{"formula": "intermetallic Ti3W13 (0001)", "sg": "R-3m", "xc": "r2SCAN", "surface energy σ [J/m²]": 3.55}
{"formula": "In3SbTe2", "sg": "Immm", "xc": "Eliashberg theory (on r²SCAN's linear response, with PBEsol's spin-orbit correction)", "product λ⟨ω²⟩ of EPC constant and mean square phonon frequency [meV²]": 51.2, "ω_log (r2SCAN, with any SOC correction) [meV]": 9.6}
{"formula": "MgZn4S5 (magnesium zinc sulfide)", "sg": "I-4", "case": "(2 1 0) face", "xc": "r2SCAN", "ionisation energy [eV]": 6.40}
{"formula": "BiAlTeO6", "sg": "P-31c", "xc": "r2SCAN", "r2SCAN-calculated ε_inf": 4.43}
{"formula": "DyPt2Si2 (dysprosium platinum silicide)", "sg": "I4/mmm", "xc": "r²SCAN+rVV10", "formation energy [eV atom⁻¹]": -1.10}
{"formula": "SrIn2As2", "sg": "P63/mmc", "xc": "TASK", "computed direct–fundamental bandgap difference (TASK) [eV]": 0.00}
{"formula": "intermetallic RbAu3Al4 (0 0 1)", "sg": "P4/mmm", "xc": "r2SCAN", "surface energy σ [J/m²]": 0.36}
{"formula": "intermetallic Y2Pd2Al", "sg": "C2/c", "xc": "r2SCAN", "bulk modulus B0 [GPa]": 98}
{"formula": "intermetallic MgPd2In2", "sg": "P-3m1", "xc": "r2SCAN", "ωp,mid/ωp,max (principal values)": 0.98, "solar absorptivity of a planar surface [%]": 35, "T_vis (daylight, 10 nm thick film) [%]": 41, "−Re(ε)/Im(ε) at a wavelength of 633 nm": 0.26, "reflectance at 633 nm [%]": 38, "ΔR between polarizations at 633 nm [points]": 40}
{"formula": "lithium indium molybdate", "sg": "C2/c", "xc": "r2SCAN", "largest principal value of the r2SCAN BTE lattice thermal conductivity tensor at room temperature [W/m·K]": 4.50}
{"formula": "intermetallic La3Mg7Ir4", "sg": "C2/m", "xc": "r2SCAN", "V/N [Å³ per atom]": 21.6}
{"formula": "NiTa2O6", "sg": "P42/mnm", "xc": "r²SCAN+U", "bulk modulus B0 [GPa]": 210}
{"formula": "Ca3Ga2O6 (calcium gallium oxide)", "sg": "I4/mmm", "xc": "the Bethe-Salpeter equation (on r²SCAN's bands)", "BSE binding energy of the lowest singlet exciton [eV]": 0.452, "oscillator strength of the first bright exciton along its strongest polarization direction [per nm³]": 1.8, "total oscillator strength f_tot of the first bright exciton [per nm³]": 1.17, "splitting between the lowest singlet and the first non-dark singlet [meV]": 0.000, "E(first bright exciton) − E(S1) [meV]": 0.000}
{"formula": "La4ThSbTe4", "sg": "I4/m", "xc": "r²SCAN+rVV10", "magnetic moment [Bohr magnetons per atom]": 0.00}
{"formula": "intermetallic K3In4Bi4", "sg": "I4/mmm", "xc": "r²SCAN+rVV10", "formation energy [eV atom⁻¹]": -0.31}
{"formula": "BaSiP2", "sg": "C2/c", "xc": "r2SCAN", "magnetic moment [Bohr magnetons per atom]": 0.00}